- Ba2SrCd2 [P-3m1]: r2SCAN density 4.582 g/cm³, mean distance to the nearest neighbour 3.470 Å, lattice constant a 5.796 Å, lattice constant c 7.314 Å, mean distance from the Cd site to its 11 nearest neighbours 3.680 Å
- ordered Sc0.5In0.5N [P2/m, #10]: r2SCAN density 6.449 g/cm³, mean distance to the nearest neighbour 2.272 Å, lattice constant a 5.588 Å, lattice constant b 3.257 Å, lattice constant c 7.971 Å, β of the conventional cell 90.64 °